amorphous InGaZnO4 of low density (5.24 g/cm³), O atom (neighbours Ga at 1.89 Å (which has 4 O), Ga at 2.00 Å (3 O), In at 2.16 Å (5 O); 2.86 Å from the defect) at an O vacancy (charge 0; the missing O was bonded to 1 Ga and 2 Zn; nearest metals Ga at 1.4 Å, Zn at 1.6 Å, Zn at 2.4 Å, Zn at 3.2 Å and In at 3.5 Å) by LAK with a full core hole on r²SCAN geometries (remark: such values missed their lab check; a learned potential made the glass) → ΔE_onset (O K-edge XAS, relative to the same atom without the defect) -0.71 eV, shift in the center of gravity of the O K-edge absorption relative to the same atom without the defect -0.10 eV
a-InGaZnO (In:Ga:Zn = 1:3:6), O atom (of those within 4 Å) whose 1s level changes most at an O vacancy (charge +2) by r²SCAN with a full core hole (remark: such values missed their lab check; a learned potential made the glass; some sites aren't minima in HSE06; some sites include a lasting rearrangement of the glass) → O K-edge onset shift relative to the same atom without the defect, averaged over the 3 sites bonded to 2 Ga and 1 Zn -0.21 eV, shift of the onset of the O K-edge absorption (relative to the same atom without the defect, mean over the 3 sites where it's bonded to 1 In, 1 Ga and 1 Zn) -0.17 eV, shift of the onset of the O K-edge absorption (relative to the same atom without the defect, mean over the 4 sites where it's bonded to 1 In, 1 Ga and 2 Zn) -0.04 eV, O K-edge absorption centroid shift relative to the same atom without the defect, averaged over 17 sites -0.01 eV, O K-edge XAS center-of-mass shift relative to the same atom with no defect (bottom of the range over 17 sites) -0.49 eV, O K-edge absorption centroid shift relative to the same atom without the defect, maximum over 17 sites 0.38 eV